DFT results

Calculations on the gas-phase ligand exchange Ru(EtCp)(dmpd) + AlCl3 → Ru(dmpd)Cl + Al(EtCp)Cl2 (dmpd: 2,4-dimethylpentadienyl) with ωB97M-V//ωB97X-D3(BJ) yield a Eckart tunneling factor at the highest transition state (100 °C) of 1, a Eckart tunneling factor at the highest transition state (200 °C) of 1, a Eckart tunneling factor at the highest transition state (300 °C) of 1 and a Eckart tunneling factor at the highest transition state (400 °C) of 1.
Calculations on the vapor-phase protolysis SiH3N(CH3)2 + CH3SH -> SiH2(N(CH3)2)(SCH3) + H2 with ωB97M-V//ωB97X-D3(BJ) yield a Eckart tunneling factor at the highest transition state (100 °C) of 2.1, a Eckart tunneling factor at the highest transition state (200 °C) of 1.6, a Eckart tunneling factor at the highest transition state (300 °C) of 1.3 and a Eckart tunneling factor at the highest transition state (400 °C) of 1.2.
With ωB97M-V//ωB97X-D3(BJ), we obtain for Sn(CH3)4 + CH3OH → Sn(CH3O)(CH3)3 + CH4 (gas-phase protonolysis) a Eckart tunneling factor at the highest transition state (100 °C) of 3.2, a Eckart tunneling factor at the highest transition state (200 °C) of 2, a Eckart tunneling factor at the highest transition state (300 °C) of 1.6 and a Eckart tunneling factor at the highest transition state (400 °C) of 1.4.
Calculations on the gas-phase protolysis Rh(MeCp)(chd) + CH3SH → Rh(CH3S)(chd) + MeCpH (MeCpH: 1-methylcyclopentadiene, chd: 1,3-cyclohexadiene) with ωB97M-V//ωB97X-D3(BJ) yield a Eckart tunneling factor at the highest transition state (100 °C) of 1, a Eckart tunneling factor at the highest transition state (200 °C) of 1, a Eckart tunneling factor at the highest transition state (300 °C) of 1 and a Eckart tunneling factor at the highest transition state (400 °C) of 1.